Calculated properties

Y2Th2UO10 (space group #166) by r2SCAN → mass density 8.49 g/cm3, E_compound − E_competing phases 23 meV/atom, cohesive energy 7.50 eV/atom
NiCuSb2 (space group #164) by r2SCAN → mass density 8.31 g/cm3, E_compound − E_competing phases 14 meV/atom, cohesive energy 3.54 eV/atom, density of states at the Fermi energy 0.35 per eV per atom